Computed values

tetragonal RbHCl2 [I4/mcm] by PBEsol => average ε∞ 2.558, directionally averaged long-wavelength refractive index 1.599, double refraction (ne − no) -0.122
orthorhombic Hf2BiNaO6 [Imm2] by PBEsol => average ε∞ 5.361, directionally averaged long-wavelength refractive index 2.315